[GFN1-xTB (tight binding)] wurtzite BP, +1.5% biaxial strain in (10-10), no Poisson relaxation: theoretical bandgap = 2.4 eV [observed: unstrained BP (adamantine, F-43m): band gap 2.0 eV (300 K)]
[DFT (LDA)] TiMoS4 (space group No. 160): near-Fermi-level density of states (DOS, window half-width ≈ 0.2 eV) = 0.314 states/eV per atom
[DFT-PBEsol] AlScZr2 (space group No. 99): atomic volume = 21 Å3/atom
[WC] CaV2O6 (space group No. 12) (remark: doubtful: it includes the strain energy of another functional's geometry): ΔEf = -2.6 eV/atom [observed: formation enthalpy -2335.5 kJ/mol (298 K)]
[DFT-r2SCAN] BaZnSbH (space group No. 156): mass per unit volume = 5.735 g/cm³, mean nearest-neighbour distance = 2.196 angstrom, a-axis length = 4.561 angstrom, c = 5.231 angstrom, mean distance between the antimony site and the 3 closest atoms = 2.702 angstrom
[TM] Hf2TaSe3Te3 (space group No. 156), (0001) biaxial strain, ε = -4.5% (remark: doubtful): near-Fermi-level density of states (DOS, window half-width ≈ 0.2 eV) = 0.450 states/eV per atom
[mBEEF] InGa5BAs7 (space group No. 160), +1.5% [0001] uniaxial strain: theoretical bandgap = 0.0 eV
[DFT-HSE06] Na2InYIBr5 (space group No. 1): theoretical bandgap = 3.9 eV
[DFT-PBEsol] MgPt2In (space group P4/mmm) (remark: without LO-TO splitting): maximum zone-center phonon frequency (no LO-TO splitting) = 284 cm-1
[DFT-r2SCAN] InGa2AlSb4 (space group I-42m) (remark: without LO-TO splitting): maximum zone-center phonon frequency (no LO-TO splitting) = 320 cm-1
[DFT-HSE06] MgSc2C (space group No. 166): incompressibility = 69 GPa
[DFT-HSE06] NbPt2Cu (space group No. 47), using the WPt2Cu cell parameters: near-Fermi-level density of states (DOS, window half-width ≈ 0.2 eV) = 0.390 states/eV per atom, mean Fermi velocity ⟨vF⟩ = 7.525 10⁵ m/s